1. tetragonal Al$_{4}$CsCuGe$_{4}$S$_{12}$Zn in I-4, No. 82: r2SCAN+rVV10 total magnetic moment per atom 0.00 μB per atom
2. Sc2ZrO5 in Cmcm: DFT-r2SCAN total magnetic moment per atom 0.00 μB per atom
3. monoclinic NaO$_{3}$Re in P2$_{1}$/m, No. 11: DFT-HSE06 total magnetic moment per atom 0.00 μB per atom
4. monoclinic AgBO$_{2}$ (silver metaborate) in Cc, No. 9: r2SCANh total magnetic moment per atom 0.00 μB per atom
5. hexagonal MnScSi in P-62m, No. 189: DFT-r2SCAN total magnetic moment per atom 0.00 μB per atom
6. Hf4TaN5 in I4/mmm: DFT-r2SCAN total magnetic moment per atom 0.00 μB per atom
7. tetragonal BiIn$_{15}$Mg$_{4}$ in P4/mmm, No. 123: r2SCAN+rVV10 total magnetic moment per atom 0.00 μB per atom
8. ZnMoPoO6 in P21212: DFT-HSE06 total magnetic moment per atom 0.00 μB per atom
9. CuNb29N50 in Amm2: DFT-r2SCAN total magnetic moment per atom 0.00 μB per atom
10. PdAuRe2N4 in Pmmm: DFT-r2SCAN total magnetic moment per atom 0.00 μB per atom
11. orthorhombic CaO$_{7}$Te$_{2}$ in Imma, No. 74: DFT-r2SCAN total magnetic moment per atom 0.00 μB per atom
12. monoclinic AgLa$_{3}$Sb$_{2}$Te$_{2}$ in Cc, No. 9: r2SCAN+rVV10 total magnetic moment per atom 0.00 μB per atom
13. K2MgSnO4 in Pca21: DFT-HSE06 total magnetic moment per atom 0.00 μB per atom
14. cubic AsLa$_{4}$P$_{3}$ in Pm-3m, No. 221: r2SCAN+rVV10 total magnetic moment per atom 0.00 μB per atom
15. hexagonal Al$_{3}$NiTa$_{2}$ in P6$_{3}$/mmc, No. 194: DFT-r2SCAN total magnetic moment per atom 0.00 μB per atom
16. Ni3CoO4 in R-3m: r2SCAN+U total magnetic moment per atom 0.12 μB per atom
17. SrAl2C2 in I4/mmm: DFT-r2SCAN total magnetic moment per atom 0.00 μB per atom
18. orthorhombic PdTe$_{15}$Zn$_{15}$ in Pmn2$_{1}$, No. 31: DFT-r2SCAN total magnetic moment per atom 0.00 μB per atom
19. K2Pd in Fm-3m: r2SCAN+rVV10 total magnetic moment per atom 0.00 μB per atom
20. triclinic Lu$_{3}$O$_{7}$Ta in P-1, No. 2: DFT-r2SCAN total magnetic moment per atom 0.00 μB per atom
21. monoclinic Dy$_{3}$NiPd in C2/m, No. 12: DFT-r2SCAN (remark: 4f moments left out) total magnetic moment per atom 0.08 μB per atom
22. monoclinic B$_{3}$Ba$_{2}$Ca$_{2}$N$_{6}$Na in C2/m, No. 12: DFT-r2SCAN total magnetic moment per atom 0.00 μB per atom
23. GdAlTiO5 in P-1: r2SCAN+U (remark: the magnetic order is undecided) total magnetic moment per atom 0.00 μB per atom
24. Ti7Ru3Pt6N3 in Pm-3m: DFT-r2SCAN total magnetic moment per atom 0.00 μB per atom